Q: What does transition-state theory on rev-vdW-DF2//r²SCAN+rVV10 give for an inhibitor layer of 1-hexene (bound by BuCHCH2 → BuCHCH2*) on clean Mo(110) (surface cell area 1.54 nm², 0.7 molecules nm⁻²) (remark: r2SCAN+rVV10 missed its lab check on layers' densities and losses; another form of the layer is likelier)?
A: The log10[k_des,mol (s⁻¹)] at 150 °C is -6.9, the log10[k_des,mol (s⁻¹)] at 250 °C is -1.9, the log10[k_des,mol (s⁻¹)] at 350 °C is 1.5 and the log10[k_des,mol (s⁻¹)] at 450 °C is 3.9.

Task: estimate the transition-state theory on rev-vdW-DF2//r²SCAN+rVV10 result for tetrakis(dimethylamido)hafnium adsorbed on a full inhibitor layer of butanethiol (bound by BuSH → C4H9S* + ½ H2; 6.5 per nm²), less one molecule per cell, on clean NiAl(110) surface (cell footprint 0.92 nm²) (remark: not checked against measurements; the reference layer relaxed to a lower form; with estimated vibrations).
Answer: log10[k_des,mol (s⁻¹)] at 150 °C 11.6

Task: estimate the transition-state theory on optB88-vdW//r²SCAN+rVV10 result for bis(ethylcyclopentadienyl)ruthenium adsorbed on a full inhibitor layer of butanethiol (bound by BuSH + OH* → C4H9S* + H2O; 5.8 per nm²) on hexagonal-phase La2O3(0001) hydroxylated to 10.0 OH groups/nm² (cell footprint 1.20 nm²) (remark: not checked against measurements; crowded by its periodic images; the slab has a lower form; the surface has many forms, and lower ones may exist; with estimated vibrations).
Answer: log10[k_des,mol (s⁻¹)] at 150 °C 10.4, log10[k_des,mol (s⁻¹)] at 250 °C 11.9 and log10[k_des,mol (s⁻¹)] at 350 °C 12.9

Q: What does transition-state theory on rev-vdW-DF2//r²SCAN+rVV10 give for tris(methylcyclopentadienyl)yttrium adsorbed on a full inhibitor layer of butanethiol (bound by BuSH → C4H9S* + ½ H2; 5.6 per nm²), less one molecule per cell, on clean TiN(100) surface (cell footprint 1.78 nm²) (remark: not checked against measurements; its electronic state is in doubt; the reference layer relaxed to a lower form; with estimated vibrations)?
A: The log10[k_des,mol (s⁻¹)] at 150 °C is 12.7.

Q: What does transition-state theory on optB88-vdW//r²SCAN+rVV10 give for H2 adsorbed on a full inhibitor layer of N,N-dimethylaniline (bound by PhNMe2 → C8H10N* + ½ H2; 2.0 per nm²) on clean W(110) (cell footprint 1.48 nm²) (remark: r2SCAN+rVV10 missed its lab check on layers' densities and losses)?
A: The log10[k_des,mol (s⁻¹)] at 150 °C is 12.8, the log10[k_des,mol (s⁻¹)] at 250 °C is 12.8, the log10[k_des,mol (s⁻¹)] at 350 °C is 12.8 and the log10[k_des,mol (s⁻¹)] at 450 °C is 12.7.

Task: estimate the transition-state theory on rev-vdW-DF2//r²SCAN+rVV10 result for tetrakis(dimethylamido)hafnium adsorbed on a full inhibitor layer of 1-hexyne (bound by BuCCH + OH* → C6H9* + H2O; 5.0 per nm²) on amorphous HfO2 with 6.7 OH per nm² (1.19 nm² cell) (remark: not checked against measurements; one patch of a glass that a learned potential made; with estimated vibrations).
Answer: log10[k_des,mol (s⁻¹)] at 150 °C 12.2

Q: What does transition-state theory on ωB97M-V//r²SCAN+rVV10 give for Si3H8 adsorbed on Si(100)-(2×1), with one Cl on each dimer atom (1.18 nm² cell) (remark: not checked against measurements)?
A: The log10[k_des,mol (s⁻¹)] at 150 °C is 12.9.

Q: What does transition-state theory on optB88-vdW//r²SCAN+rVV10 give for H2 adsorbed on amorphous TiO2 with 4.1 OH per nm², carrying the product of Ru(acac)2(CO)2 → Ru(acac)2(CO)* + CO (cell footprint 1.46 nm²) (remark: not checked against measurements; one patch of a glass that a learned potential made)?
A: The log10[k_des,mol (s⁻¹)] at 450 °C is 13.1.

Task: estimate the transition-state theory on r²SCAN+rVV10 result for tricarbonyl(trimethylenemethane)ruthenium adsorbed on Cl-covered Cu(100) (θ = 0.5 ML, fourfold hollow, c(2×2)) (cell footprint 1.01 nm²) (remark: not checked against measurements).
Answer: log10[k_des,mol (s⁻¹)] at 150 °C 12.5

Task: estimate the transition-state theory on ωB97M-V//r²SCAN+rVV10 result for H2 adsorbed on methylated amorphous SiO2 (a model of SiOCH), with 2.8 Si-CH3 and 1.4 OH per nm², carrying the product of O-H* + Mo(cht)(CO)3 → O-Mo(CO)3(cht·H)* (1.45 nm² cell) (remark: not checked against measurements; one patch of a glass that a learned potential made; the precursor's own reaction is doubtful; the slab may have a lower form).
Answer: log10[k_des,mol (s⁻¹)] at 250 °C 12.9, log10[k_des,mol (s⁻¹)] at 350 °C 12.9 and log10[k_des,mol (s⁻¹)] at 450 °C 12.9

Task: estimate the transition-state theory on r²SCAN+rVV10 result for HfCl4 adsorbed on a full inhibitor layer of octylphosphonic acid (bound by OctPO3H2 → PC8H18O3* + ½ H2; 5.7 per nm²) on clean Ru(0001) (cell footprint 1.57 nm²) (remark: not checked against measurements; with estimated vibrations).
Answer: log10[k_des,mol (s⁻¹)] at 150 °C 12.8

Q: What does transition-state theory on optB88-vdW//r²SCAN+rVV10 give for tricarbonyl(trimethylenemethane)ruthenium adsorbed on a full inhibitor layer of (dimethylamino)trimethylsilane (bound by SiMe3(NMe2) + H* → SiC3H9* + C2H7N; 3.3 per nm²) on Si0.5Ge0.5(100) terminated with OH on the Si atom and H on the Ge atom of every dimer, on alternate sides of the row (cell footprint 1.22 nm²) (remark: not checked against measurements; one random arrangement of the alloy; with estimated vibrations)?
A: The log10[k_des,mol (s⁻¹)] at 150 °C is 11.4 and the log10[k_des,mol (s⁻¹)] at 250 °C is 12.6.

Task: estimate the transition-state theory on optB88-vdW//r²SCAN+rVV10 result for tetrakis(dimethylamido)hafnium adsorbed on a full inhibitor layer of ethanol (bound by EtOH → C2H5O* + ½ H2; 7.8 per nm²), less one molecule per cell, on bare cubic TaN(100), distorted (1.54 nm² cell) (remark: not checked against measurements; its electronic state is in doubt; the ideal slab's distortion is peculiar to this cell; with estimated vibrations).
Answer: log10[k_des,mol (s⁻¹)] at 150 °C 9.8, log10[k_des,mol (s⁻¹)] at 250 °C 11.6 and log10[k_des,mol (s⁻¹)] at 350 °C 12.8

Q: What does transition-state theory on rev-vdW-DF2//r²SCAN+rVV10 give for tricarbonyl(2,3-dimethylbutadiene)ruthenium adsorbed on amorphous Si2N2O with 1.7 NH2, 3.4 OH and 3.4 NH per nm² (1.18 nm² cell) (remark: not checked against measurements; one patch of a glass that a learned potential made; the slab has a lower form)?
A: The log10[k_des,mol (s⁻¹)] at 150 °C is 11.7.

Task: estimate the transition-state theory on optB88-vdW//r²SCAN+rVV10 result for (cyclopentadienyl)tris(dimethylamido)hafnium adsorbed on a full inhibitor layer of octylphosphonic acid (bound by OctPO3H2 + NH2* → PC8H18O3* + NH3; 4.3 per nm²), less one molecule per cell, on amorphous Si3N4 surface with 4.3 NH2 nm⁻² and 4.3 NH nm⁻² (cell footprint 1.16 nm²) (remark: not checked against measurements; one patch of a glass that a learned potential made; the reference layer relaxed to a lower form; the slab has a lower form; with estimated vibrations).
Answer: log10[k_des,mol (s⁻¹)] at 150 °C 8.9, log10[k_des,mol (s⁻¹)] at 250 °C 10.9 and log10[k_des,mol (s⁻¹)] at 350 °C 12.2

Q: What does transition-state theory on ωB97M-V//r²SCAN+rVV10 give for MoO2Cl2 adsorbed on a full inhibitor layer of (dimethylamino)dimethyl(octyl)silane (bound by SiMe2(nOct)(NMe2) + H* → SiC10H23* + C2H7N; 2.7 per nm²), less one molecule per cell, on OH-terminated amorphous Al2O3 (7.2 OH nm⁻²) (cell footprint 1.11 nm²) (remark: not checked against measurements; it binds more strongly between the inhibitors; one patch of a glass that a learned potential made; rates may be too high at low temperature; the slab has a lower form; with estimated vibrations)?
A: The log10[k_des,mol (s⁻¹)] at 250 °C is 12.6.